Computed values

amorphous indium gallium zinc oxide with an atomic ratio of In:Ga:Zn = 1:2:1, Ga atom (bonded to 5 O at 1.85 to 2.09 Å) (the lower in coupling of 2 such), pristine, quenched model 2 / HSE06 on r2SCAN geometries (remark: such values missed their lab check; a learned potential made the glass) / quadrupole coupling C_Q of ⁷¹Ga -15.6 MHz
a-HfO2 with OH coverage of 6.7 nm⁻², Hf atom (in C11H24HfN3; bonded to 3 N and 5 C, and to 2 O of the surface) of reacted HfCp(NMe2)3 (split into C9H17HfN2 (on O) and C2H7N (with H from the slab, with no bond to the surface)), areal coverage of 0.84 per square nanometer / r2SCAN on r2SCAN+rVV10 geometries (remark: one small patch, and a learned potential made the glass; other products may be lower) / Bader charge of Hf (ground state) 2.42 e / Bader charge of Hf (with the core hole, counting its charge) 2.40 e / adsorbate's gain of Bader electrons with the core hole (which overstates the charge transfer) 0.20
amorphous indium gallium zinc oxide with an atomic ratio of In:Ga:Zn = 1:3:2, O atom (bonded to 1 In and 2 Ga; 3.95 Å from the defect) at interstitial H (charge +1; as a hydroxyl; nearest metals Ga at 2.5 Å, Ga at 2.6 Å, In at 2.9 Å, In at 3.3 Å and Zn at 3.5 Å) / r²SCAN (remark: not checked against measurements; a learned potential made the glass; without the cell's charged background, about 0.2 eV higher per unit of positive charge; with the core hole its sign may differ) / initial-state O 1s binding-energy shift (relative to its element's mean in the defect-free film) -0.11 eV / initial-state O 1s binding-energy shift (relative to the same atom without the defect) 0.12 eV
amorphous SiO2 with 4.1×10¹⁴ OH/cm², reaction triazole → C2H2N3* + H* (by N-H scission, opening one of the surface's Si-O bonds; triazole = 1,2,4-triazole), surface cell area 1.45 nm², p = 10 Pa / transition-state theory on r2SCAN+rVV10 (remark: this method missed its lab check on sticking probabilities; one patch of a glass that a learned potential made; the product can fall back, so it assumes a further step that takes 1 s; the slab has a lower form; with estimated vibrations) / log10 of the net rate per site in s⁻¹, ignoring competing reactions (150 °C) -15.2 / log10 of the net rate per site in s⁻¹, ignoring competing reactions (250 °C) -14.3 / log10 of the net rate per site in s⁻¹, ignoring competing reactions (350 °C) -14.4 / log10 of the net rate per site in s⁻¹, ignoring competing reactions (450 °C) -14.5
Mo(cyclo[CCHCHCHCHCH])(C6H6) adsorbed on Si-terminated Mo5Si3(110) / rev-vdW-DF2 / net Bader charge on the adsorbate -0.11 e / work function change on adsorption (one adsorbate per 1.68 nm²) -1.01 eV / highest harmonic wavenumber of the adsorbate 3117 cm-1
interstitial H near the interface of amorphous Al2O3 on amorphous InGa3Zn2O8, 0.6 Å into the amorphous InGa3Zn2O8 from interface 1, bonded to 1 O at charge +1, bonded to 1 Zn at charge -1 / HISS (remark: one site in one model; one charge is only metastable; the same calculation in HSE06 missed its lab check) / transition level above valence band of amorphous InGa3Zn2O8 (+1/0) 6.17 eV
gallium zinc oxide (amorphous, 1 Ga per 2 Zn), Zn atom (bonded to 4 O and 1 H; to 4 O without the defect; 1.72 Å from the defect) at interstitial H (charge -1; as H on metal; nearest metals Zn at 1.7 Å, Zn at 1.7 Å, Zn at 2.6 Å, Ga at 2.6 Å and Zn at 3.4 Å) / r²SCAN (remark: such values missed their lab check; a learned potential made the glass; usually not the lowest form at this charge) / quadrupole coupling C_Q of ⁶⁷Zn 15.1 MHz / field-gradient asymmetry η 0.28
cubic Ir in Fm-3m, Ti_Ir + N_i defect complex, cell with 108 lattice sites, defect–defect distance 4.22 Å, 1 bridging host atom, N 4-fold coordinated to Ir / r²SCAN / change in the relaxation volume on pairing -0.1 Å³ / largest displacement of a host atom 0.26 Å / Bader charge of Ti 1.58 e / shortest Ti-Ir distance 2.56 Å / displacement of Ti off the lattice site 0.04 Å / Bader charge of N -0.85 e
gas-phase reaction SeCl(SH) → SeCl + SH / a collision-limit estimate on CCSD(T)//PBE0-D3(BJ) (remark: not checked against measurements) / log10 of an upper bound on the high-pressure rate constant in s⁻¹ (200 °C) -8.8 / log10 of an upper bound on the high-pressure rate constant in s⁻¹ (300 °C) -4.4 / log10 of an upper bound on the high-pressure rate constant in s⁻¹ (400 °C) -1.3
gallium zinc oxide (amorphous, 1 Ga per 1 Zn), O atom (bonded to 3 Ga at 1.84 to 1.90 Å), pristine, quenched model 1 / HSE06 on r2SCAN geometries (remark: such values missed their lab check; a learned potential made the glass) / quadrupole coupling C_Q of ¹⁷O 6.59 MHz
gaseous BH2(vinyl), name: vinylborane / ωB97M-V without VV10//ωB97X-D3(BJ) / dipole moment 1.25 D
bare W(110) surface, reaction MeSH → SMe* + H* (by S-H scission; MeSH = methanethiol), surface cell area 1.13 nm², p = 10 Pa / transition-state theory on rev-vdW-DF2//r2SCAN+rVV10 (remark: this method missed its lab check on sticking probabilities; an upper limit; no saddle was found) / log10 of the reaction probability per collision (250 °C) 0.0
on-top (AbA AbA) configuration of parallel double-layer WSe2, -4% equibiaxial strain, bottom-up stacking notation, uppercase anions / r2SCAN+rVV10 (remark: not checked against measurements) / energy relative to AbA BcB stacking 59.84 meV per unit cell / interlayer spacing between the facing atomic planes 3.877 Å
gaseous SiCl3, name: silicon trichloride / ωB97M-V//ωB97X-D3(BJ) (remark: not checked against measurements) / vertical ionization energy 9.02 eV / vertical electron affinity 1.95 eV / anion vertical detachment energy 3.80 eV
reaction Mo((CH3)3CN)2Cl2(g) + 8 O2(g) → Mo(s) + 8 CO(g) + N2(g) + 2 HCl(g) + 8 H2O(g) / ωB97M(2) with measured sublimation enthalpies (remark: the same calculation in ωB97M-V missed its lab check) / reaction enthalpy at 298 K -26.25 eV
gas-phase dissociative electron attachment e⁻ + GeMe(vinyl) → Ge(vinyl)⁻ + CH3 / ωB97M-V//ωB97X-D3(BJ) (remark: not checked against measurements) / thermochemical threshold energy at 0 K 1.80 eV
indium gallium oxide (amorphous, 1 In per 2 Ga), O atom (bonded to 1 In and 2 Ga; 2.81 Å from the defect) at interstitial H (charge -1; as a hydroxyl; nearest metals Ga at 2.4 Å, In at 2.5 Å, In at 2.8 Å, Ga at 2.9 Å and Ga at 3.0 Å) / LAK on r2SCAN geometries (remark: such values missed their lab check; a learned potential made the glass; it may ionize in a larger cell; metals trap two of the electrons, and in HSE06 such forms are almost never as stable as charge +1) / quadrupole coupling C_Q of ¹⁷O 4.77 MHz
reaction Ir(EtCp)(cod)(g) + Al(C2H5)3(g) → IrAl(s) + cyclo[C(CCH2)CHCHCHCH](g) + 7 C2H4(g) + H2(g), cod: 1,5-cyclooctadiene / CCSD(T) with measured sublimation enthalpies and rev-vdW-DF2's formation energy of the solid / reaction enthalpy at 298 K 4.89 eV
pair of neutral Si and V atoms in vacuum, lowest-energy state found, with respect to the isolated atoms / scalar-relativistic LDA (remark: not checked against measurements) / interaction energy (0.15 Å apart) 11066.1 eV / interaction energy (0.2 Å apart) 6324.0 eV / interaction energy (0.25 Å apart) 4011.7 eV / interaction energy (0.3 Å apart) 2726.9 eV / interaction energy (0.35 Å apart) 1854.5 eV / interaction energy (0.4 Å apart) 1294.6 eV
otherwise clean Si(001)-2×1, band of the bend of GeH bonded to three Si (2 modes per cell) at the reacting site before the step Cl* + H* → HCl(g) (at the two atoms of one dimer (Si-Cl and Ge-H)), 2.4 nm² cell / PBEsol / harmonic wavenumber (intensity-weighted mean) 535 cm-1
amorphous indium gallium zinc oxide with an atomic ratio of In:Ga:Zn = 2:1:2, O atom (bonded to 1 In, 1 Ga and 1 Zn; 3.94 Å from the defect) at an O vacancy (charge +2; the missing O was bonded to 3 In; nearest metals In at 2.2 Å, In at 2.9 Å, In at 3.0 Å, Zn at 3.1 Å and Ga at 3.6 Å) / LAK on r2SCAN geometries (remark: such values missed their lab check; a learned potential made the glass) / quadrupole coupling C_Q of ¹⁷O 5.54 MHz
amorphous TiO2 with 4.1×10¹⁴ OH/cm², reaction O-H* + HfCp(NMe2)3 → O-Hf(C5H5)(NMe2)2* + HNMe2 (HfCp(NMe2)3 = (cyclopentadienyl)tris(dimethylamido)hafnium), supercell area of 1.46 nm² / optB88-vdW//r2SCAN+rVV10 (remark: not checked against measurements; one patch of a glass that a learned potential made) / reaction energy (from the separated reactants to the adsorbed products) -3.35 eV / reaction energy (from the separated reactants to the separated products) -1.82 eV / desorption energy of the gaseous product 1.52 eV
near-interfacial V_O in an amorphous HfO2/In2O3 bilayer, both layers amorphous, at a depth of 0.6 Å in amorphous In2O3 from interface 1 / HSE06 (remark: one site in one model; one charge is only metastable; the glass itself may hold the carrier; a lower structure may be missing; this method missed its lab check) / transition level above valence band of amorphous In2O3 (+2/+1) 2.83 eV / transition level above valence band of amorphous In2O3 (+2/0) 2.36 eV
GaN (space group P63mc) with 1.39% S occupancy of the N sites (6.1×10²⁰ S atoms per cm³), periodically doped with neutral impurities, r2SCAN cell parameters from before doping, excluding SOC / LAK on r2SCAN geometries (remark: the same calculation in HSE06 missed its lab check) / Fermi level above the valence band edge 3.636 eV / rise of the absorption edge 1.057 eV / optical effective mass of the electrons 0.375 m_e / unscreened plasma energy 1.50 eV
zinc-blende BP in F-43m, La on B's site, neutral, La relaxed off the site / r2SCAN + T-matrix and Boltzmann transport (remark: this method missed its lab check; rough, as an atom is too loosely held to be harmonic) / lattice thermal conductivity at 300 K (1e17 defects/cm³) 467 W/(m K) / lattice thermal conductivity at 300 K (1e18 defects/cm³) 433 W/(m K) / lattice thermal conductivity at 300 K (1e19 defects/cm³) 292 W/(m K) / lattice thermal conductivity at 300 K (1e20 defects/cm³) 91.7 W/(m K)
bare Cu(111), surface Cu atom (bonded to 9 Cu, and to N of the adsorbate; 0.1 Å above the adsorbate-free surface's top heavy atom) beside intact adsorbed 1,2,4-triazole, coverage 1.14 per nm² / r2SCAN ΔSCF on r2SCAN+rVV10 geometries (remark: its lab check passed, but had no case like this) / core-level Cu 2p3/2 binding energy (from the Fermi level, calibrated to one measured line) 932.59 eV / core-level Cu 2p3/2 binding-energy shift (relative to the substrate's own line) -0.21 eV / initial-state part of the Cu 2p3/2 shift (relative to the substrate's own line) -0.08 eV / final-state (screening) part of the Cu 2p3/2 shift (relative to the substrate's own line) -0.13 eV
amorphous In-Zn oxide (In:Zn = 1:1), O atom (bonded to 2 In and 3 Zn; 3.37 Å from the defect) at an O vacancy holding two H (charge +2; as one H on metal and a hydroxyl; the missing O was bonded to 2 In and 1 Zn; nearest metals Zn at 1.9 Å, In at 2.0 Å, In at 2.3 Å, In at 3.2 Å and In at 3.4 Å) / r²SCAN (remark: such values missed their lab check; a learned potential made the glass) / quadrupole coupling C_Q of ¹⁷O 1.21 MHz / field-gradient asymmetry η 0.54
wurtzite ZnO, C dopant on an O site, charge 0, spin 1, about C1 symmetry, nucleus: Zn with 3 O at 1.95 to 1.99 Å and 1 C at 2.04 Å, 2.04 Å from the atom with the most spin / PBEsol on HSE06 geometries (remark: the isotropic part lacks core polarization) / isotropic ⁶⁷Zn hyperfine coupling a 30.1 MHz / axial ⁶⁷Zn hyperfine coupling b (A∥ = a + 2b) 6.25 MHz
OH-terminated α-Al2O3(0001) with 15.3 bridging OH nm⁻², band of the Mo-F stretch of F bonded to Mo (mixed with the bend of OH bonded to two Al; the higher in wavenumber of 2 such; one mode per cell) at the reacting site after the step O-H* + MoF6 → O-MoF5* + HF, simulation cell of 1.4 nm² / PBEsol (remark: such values missed their lab check in r2SCAN+rVV10; the product may have lower forms) / harmonic wavenumber 662 cm-1
wurtzite AlN with Mg on 25% of the cation sites and Ge on 25% of the cation sites, stress-free, one quasi-random Al24Mg12Ge12N48 cell / r2SCAN+rVV10 (remark: not checked against measurements) / lattice constant a 3.170 Å / lattice constant c 5.078 Å
Pt(111)/w-GaN(0001)/Pt(111) capacitor in short circuit, 8 cation planes thick, fcc Pt strained to fit the film, abrupt single-domain model, at the interface that the polarization points away from / r2SCAN+rVV10 (remark: not checked against measurements) / areal density of contacts from the film's N to the electrode's Pt 11.4 per nm² / shortest length of contacts from the film's N to the electrode's Pt 2.12 Å / mean length of contacts from the film's N to the electrode's Pt 2.12 Å / areal density of contacts from the film's Ga to the electrode's Pt 3.8 per nm² / shortest length of contacts from the film's Ga to the electrode's Pt 2.77 Å / mean length of contacts from the film's Ga to the electrode's Pt 2.77 Å
O at the coincidence-site-lattice interface Ru(0001)/bcc Ta(110), interfacial solute density of one atom per 0.76 nm², 6:5 surface cells in coincidence at 19.5°, tantalum layer strained by 0.2% and -1.8% / PBEsol (remark: not checked against measurements; an idealized interface, with no sites tried inside the Ta) / segregation energy from an interstitial site in bulk Ru (negative if bound) (most stable site) -4.76 eV